Simulation summary

[r²SCAN] Be₂GeSiN₄ (Pc, #7): formation energy per atom = -1.07 eV per atom
[r²SCAN] Na4Ga3Ge3O12(OH) (R3c): formation energy per atom = -1.92 eV per atom
[r²SCAN] Ca4Tc5O20 (I41/a): V/N = 13.5 A^3/atom
[r²SCAN] ScLiTe₂(1 0 0) (Fd3̄m, #227): specific surface energy = 0.34 J m-2
[r²SCAN+rVV10] Ir₂MgBa₂ (C2/m, #12) (remark: the magnetic order is undecided): net magnetization = 0.00 Bohr magnetons per atom
[r²SCAN+rVV10] Ni₂Zn₃F₁₄ (R3̄, #148): V/N = 11.5 A^3/atom
[r²SCAN] LaLuO3 (R-3), (01-12) surface: specific surface energy = 0.97 J m-2
[r²SCAN] Re₃WSc₂(101̄3) (P6₃/mmc, #194): specific surface energy = 2.79 J m-2